Simulation summary

r2SCAN+rVV10//rev-vdW-DF2 gives the reaction Al(C2H5)2(acac)* → Al(C2H5)(acac)* + C2H5* on Al-terminated Ni2Al3(10-11) (acac: acetylacetonate) (remark: the same calculation in rev-vdW-DF2 missed its lab check) an activation barrier from the adsorbed reactant of 0.22 eV and an energy of the transition state relative to the gas-phase reactant of -2.75 eV.
DD-r2SCAN gives a Cr-on-Ga substitution (Cr_Ga) in CuAu-type GaInAs2 (net spin 3 μB at charge 0 and 4 μB at charge -1) a transition level above valence band (0/-1) of 0.53 eV and a transition level below conduction band (0/-1) of 0.12 eV.
HSE06 predicts that Al on Si's site next to a vacancy of N in beta-Si3N4 (space group P63/m) (on the N site with 3 Si neighbours at a mean 1.74 Å, net spin 1 μB at charge -1 and 0 μB at charge -2) (remark: the pair isn't bound at some charges; such values missed their lab check) has a relaxation energy (charge -1, from the geometry of charge -2) of 0.88 eV, a Huang Rhys factor (charge -1, from the geometry of charge -2) of 15, an effective phonon energy (charge -1, along the -1/-2 configuration coordinate) of 49 meV, a relaxation energy (charge -2, from the geometry of charge -1) of 0.90 eV, a Huang Rhys factor (charge -2, from the geometry of charge -1) of 15 and an effective phonon energy (charge -2, along the -1/-2 configuration coordinate) of 54 meV.
r2SCAN+rVV10//rev-vdW-DF2 predicts that the reaction MoO2(acac)2* → MoO(acac)2* + O* on Mo(321) precovered with 5.4 CH3 per nm² (1.67 nm² cell, acac: acetylacetonate) (remark: the same calculation in rev-vdW-DF2 missed its lab check on clean surfaces' barriers; the barrier may be far too high, as the path may not begin at the reactant's lowest pose; the layer rearranges into a higher form than its reference, and a lower one may exist; the search may have missed a lower arrangement of the layer) has an energy of the transition state relative to the gas-phase reactant of -3.80 eV.
RPBE on rescaled r2SCAN geometries predicts that Cl_i migration in niobium boride (NbB2) (space group P6/mmm) (remark: not checked against measurements; the real crystal is probably full of vacancies, unlike this ideal one; the small cell strains the interstitial, raising its energy; the small cell strains the saddle, raising its energy) has a migration barrier for diffusion in three dimensions (without zero-point energy) of 0.77 eV and a migration barrier for diffusion in three dimensions (with zero-point energy from r2SCAN) of 0.75 eV.
CCSD(T)//ωB97X-D3(BJ) predicts that the gas-phase dissociative electron attachment e⁻ + SiMe3(iBu) → SiMe2(iBu)⁻ + CH3 (remark: not checked against measurements) has a thermochemical threshold energy at 0 K of 2.89 eV.
HSE06 on r2SCAN geometries predicts that an In atom (with a share of the trapped electrons; neighbours O at 2.10, 2.15, 2.22 and 2.37 Å; nearest metal Zn at 2.77 Å; 1.71 Å from the defect) at an O vacancy (charge 0; the missing O was bonded to 2 In, 1 Ga and 1 Zn; nearest metals In at 1.7 Å, Zn at 1.9 Å, Ga at 2.1 Å, In at 2.7 Å and Zn at 3.7 Å) in a-InGaZnO (In:Ga:Zn = 2:1:3) (remark: such values missed their lab check, which had only other elements; a learned potential made the glass) has a quadrupole coupling C_Q of ¹¹⁵In of -206 MHz and a field-gradient asymmetry η of 0.72.
r2SCAN predicts that a Ga atom (neighbours O at 1.81, 1.82 and 1.88 Å; H at 1.66 Å; nearest metal Zn at 2.93 Å; 1.66 Å from the defect) at an O vacancy holding two H (charge +2; as one H on metal and a hydroxyl; the missing O was bonded to 2 Ga and 1 Zn; nearest metals Zn at 1.7 Å, Ga at 1.8 Å, Ga at 3.0 Å, Ga at 3.1 Å and Ga at 3.6 Å) in amorphous Ga-Zn oxide (Ga:Zn = 1:1) (remark: not checked against measurements; a learned potential made the glass; includes a lasting rearrangement of the glass; without the cell's charged background, about 0.2 eV higher per unit of positive charge; with the core hole its sign may differ) has an initial-state Ga 1s binding-energy shift (relative to its element's mean in the defect-free film) of 0.63 eV and an initial-state Ga 1s binding-energy shift (relative to the same atom without the defect) of 0.57 eV.
r2SCAN gives a threefold-coordinated Si atom with one dangling bond and three C neighbours, near the interface between SiO2 and 4H-SiC(1-100) (0.2 Å into the 4H-SiC from interface 1, total charge 0, reaction: Si• + HF → Si-F + H) (remark: one path at one site in one model; the released atom ends up bonded, not free; a higher saddle may be missing; the products have a lower arrangement; not checked against measurements) a reverse barrier of 0.85 eV.
HSE06 gives a La-on-Al substitution adjacent to a La-on-Al substitution (La_Al–La_Al) in α-Al2O3 (space group R-3c) (charge +1, spin 1/2, about C1 symmetry, nucleus: Al with 6 O at 1.81 to 1.97 Å, 1.97 Å from the atom with the most spin) (remark: the sign means little, as η is near 1) a quadrupole coupling eQVzz/h of ²⁷Al of -5.89 MHz and a field-gradient asymmetry η of 0.94.
r2SCAN predicts that interstitial P in zinc-blende InP (space group F-43m) (charge -1, C2 symmetry, further mode above the host's phonon bands: the highest of 3, largest on a P with 4 In as neighbours) (remark: may depend on the cell's size and k-points) has a harmonic wavenumber of 363 cm-1.
RPBE on rescaled PBEsol geometries gives the solute element Ag at the (111)-oriented free surface of Co (space group Fm-3m) (unreconstructed, with the B step (close-packed, with a triangular microfacet), on the vicinal (332) surface with terraces 11.3 Å wide, one Ag per 7.3 Å of step, with Ag in place of a step-edge Co atom) a magnetic moment of Ag of 0.0 μB.
HSE06 at r2SCAN's lattice predicts that an In-on-Ga substitution adjacent to a Li-on-Ga substitution (In_Ga–Li_Ga) in gallium nitride (GaN) (charge -2, Cs symmetry, local vibrational mode: the 2nd highest of 9, mostly of atoms other than the defect's Li) (remark: may lie within the host's longitudinal optical band) has a harmonic wavenumber of 763 cm-1.
PBEsol on rescaled r2SCAN geometries predicts that the Au-Al compound AuAl2 (space group Fm-3m) (remark: not checked against measurements) has a bulk ballistic conductance per area at 300 K (along [011]) of 0.717 ×10¹⁵ S/m².
LAK on r2SCAN geometries gives an O atom (of a hydroxyl; neighbours In at 2.11 Å (which has 5 O), Ga at 2.18 Å (5 O), In at 2.29 Å (5 O); H at 0.978 Å; 0.98 Å from the defect) at interstitial H (charge -1; as a hydroxyl; nearest metals Ga at 2.5 Å, In at 2.6 Å, In at 2.7 Å, Ga at 2.8 Å and In at 3.5 Å) in amorphous In-Ga mixed oxide with a molar In-to-Ga ratio of 2:1 (remark: such values missed their lab check; a learned potential made the glass; it may ionize in a larger cell; metals trap two of the electrons, and in HSE06 such forms are almost never as stable as charge +1) a quadrupole coupling C_Q of ¹⁷O of -6.23 MHz and a field-gradient asymmetry η of 0.60.
HSE06-D3(BJ)//r2SCAN+rVV10 predicts that the etch step *NH2 + *NH → *N + NH3(g) (NH3 forming from NH2 and a neighbouring NH; once the site has reacted with 3 HBr) on clean AlN(10-10) surface (0.93 nm² cell) (remark: the initial surface may have a lower form) has a computed gap of the thin slab with its surface states (before the step) of 3.81 eV, a highest occupied level of the slab (before the step, relative to vacuum) of -7.31 eV and a lowest unoccupied level of the slab (before the step, relative to vacuum) of -3.49 eV.
HISS predicts that interstitial H near the interface of Al2O3 on cation-terminated In0.5Ga0.5As(001) (7.3 Å into the In0.5Ga0.5As from interface 1, the upper cation-terminated (001) face of In0.5Ga0.5As against Al2O3, bonded to 1 As at charge +1, bonded to 1 Ga at charge -1, Fermi level at the VBM of In0.5Ga0.5As, against H2 molecules) (remark: one site in one model; not checked against measurements) has a formation energy (charge +1) of 0.49 eV, a formation energy (charge 0) of 1.74 eV and a formation energy (charge -1) of 2.41 eV.
r2SCAN on r2SCAN+rVV10 geometries predicts that a surface Hf atom (bonded to 6 O, and to F of the adsorbate; 1.2 Å below the adsorbate-free surface's top heavy atom) beside intact adsorbed SiF4 on hydroxylated m-HfO2(001) at a bridging OH coverage of 7.6 nm⁻² (coverage 0.95 per nm²) has a Bader charge of Hf (ground state) of 2.68 e and a Bader charge of Hf (with the core hole, counting its charge) of 2.84 e.
B3LYP-D4/C-PCM gives TS1 for Sn-O cleavage of SnF3-OSn(OH)3 (SnO2 cluster model) by aqueous F⁻ (3 further explicit waters, etchant at 1 mol/L, a path on which the metal first binds the new group; at this point: Sn-F forms and H transfer) a Sn-O distance (bond to the leaving group) of 2.035 Å, a magnitude of the imaginary frequency of 65 cm-1, a Sn-F distance (forming bond) of 3.108 Å and an angle between the forming bond and the bond to the leaving group of 75 degrees.
r2SCAN predicts that a Zn atom (bonded to 4 O; 3.90 Å from the defect) at an O vacancy (charge +2; the missing O was bonded to 2 In and 1 Zn; nearest metals In at 2.4 Å, Zn at 2.6 Å, In at 2.8 Å, In at 3.0 Å and In at 3.1 Å) in amorphous In-Zn mixed oxide with a molar In-to-Zn ratio of 2:1 (remark: such values missed their lab check; a learned potential made the glass; the sign means little, as η is near 1) has a quadrupole coupling C_Q of ⁶⁷Zn of 15.3 MHz and a field-gradient asymmetry η of 0.96.
ωB97X-D3(BJ) gives the prereaction complex for the ligand exchange TaF5(g) + SiCl(CH3)3(g) → TaClF4(g) + SiF(CH3)3(g) (singlet) a Si-F distance (bond that the reaction forms) of 3.27 Å and a Si-F Mayer bond order (bond that the reaction forms) of 0.00.
PBEsol on r2SCAN geometries gives solute Ir atoms in niobium nitride (Nb2N) (space group P-31m) (rich limits set by the pure elements or spontaneous vacancies, ignoring other compounds) (remark: the same calculation in r2SCAN missed its lab check) an equilibrium activation energy of diffusion by Nb vacancies, from its most stable site (Nb-rich) of 5.62 eV and an equilibrium activation energy of diffusion by Nb vacancies, from its most stable site (N-rich) of 4.01 eV.
PBEsol ΔSCF on r2SCAN+rVV10 geometries gives a C atom (in C9H17N2Zr; bonded to H, 2 C and Zr; one of 5 alike) of the adsorbed product of the step ZrCp(NMe2)3 → Zr(C5H5)(NMe2)2* + NMe2* on ZnO(10-10) (wurtzite, clean surface) (coverage 0.75 per nm²) (remark: its lab check passed, but had no case like this; the product may have lower forms) a core-level C 1s binding energy (from the vacuum level of the adsorbate-free surface, calibrated to one measured line) of 290.42 eV.
ωB97M-V//ωB97X-D3(BJ) predicts that gaseous Re(N(CH3)2)Cl4 (remark: the singlet is spin-contaminated, so the true gap may be twice this; strong spin-orbit coupling is left out) has an energy of the singlet relative to the triplet of 33.9 kJ/mol.
harmonic transition-state theory on optB88-vdW//rev-vdW-DF2 predicts that the reaction Rh(acac)(CO)2* → Rh(acac)(CO)* + CO* on Rh(111) precovered with 7.6 CO per nm² (1.57 nm² cell, acac: acetylacetonate) (remark: the same calculation in rev-vdW-DF2 missed its lab check on clean surfaces' barriers; may be too fast, as any rise to the separated fragments isn't counted) has a log10 of the forward rate constant in s⁻¹ (200 °C) of 10.1, a log10 of the forward rate constant in s⁻¹ (300 °C) of 10.7, a log10 of the forward rate constant in s⁻¹ (400 °C) of 11.1 and a log10 of the reaction probability per collision from the gas (300 °C, if the layer doesn't block it) of 0.0.
rev-vdW-DF2 gives adsorbed SiFCH3 splitting into adsorbed CH3 and SiF on tetragonal MoSi2(110) with Mo/Si termination (remark: this method missed its lab check) an activation barrier from the adsorbed reactant of 0.69 eV.
PBEsol predicts that the [001] step on the (110) surface of Cu (space group Fm-3m) (unreconstructed, one layer high) (remark: the same calculation in r2SCAN+rVV10 missed its lab check; not converged with the slab's thickness or the k-mesh; sensitive to numerical error, as the lowest step costs so little) has a ratio of step energies (this one's per length to that of the step along [1-10]) of 15.89.
r2SCAN predicts that an O atom (bonded to 1 Ga and 2 Zn; 3.52 Å from the defect) at an O vacancy (charge 0; the missing O was bonded to 1 In, 1 Ga and 2 Zn; nearest metals Ga at 1.6 Å, In at 1.6 Å, Zn at 2.7 Å, Zn at 2.9 Å and Ga at 3.1 Å) in a-InGaZnO (In:Ga:Zn = 1:1:2) (remark: such values missed their lab check; a learned potential made the glass) has a quadrupole coupling C_Q of ¹⁷O of 4.26 MHz and a field-gradient asymmetry η of 0.64.
r2SCAN gives an O atom (bonded to 4 Zn; 3.44 Å from the defect) at an O vacancy holding two H (charge +2; as one H on metal and a hydroxyl; the missing O was bonded to 4 Zn; nearest metals Zn at 1.9 Å, Zn at 2.0 Å, Zn at 2.4 Å, Zn at 2.7 Å and Zn at 3.5 Å) in amorphous Ga-Zn mixed oxide with a molar Ga-to-Zn ratio of 1:5 (remark: not checked against measurements; a learned potential made the glass; without the cell's charged background, about 0.2 eV higher per unit of positive charge; with the core hole its sign may differ) an initial-state O 1s binding-energy shift (relative to its element's mean in the defect-free film) of 0.33 eV and an initial-state O 1s binding-energy shift (relative to the same atom without the defect) of 0.20 eV.
CCSD(T)//ωB97X-D3(BJ) predicts that the gas-phase dissociative electron attachment e⁻ + SrCp2 → SrCp + Cp⁻ (remark: not checked against measurements) has a thermochemical threshold energy at 0 K of 2.05 eV.
RPBE gives Co diffusion along the (11-21)[1-100] symmetric tilt grain boundary in hcp Ru (remark: the same calculation in r2SCAN missed its lab check) an energy of the substitutional Co above the most stable state of Co there of 0.00 eV and an energy of the pair of substitutional Co and a vacancy on Ru sites above the most stable state of Co there of 1.76 eV.
r2SCAN with HSE06 band edges gives Re on Si's site in Si2CN4 (space group Aea2) (remark: the carriers may be the host's own; a charge may not be stable) a lowest stable charge of -3 e.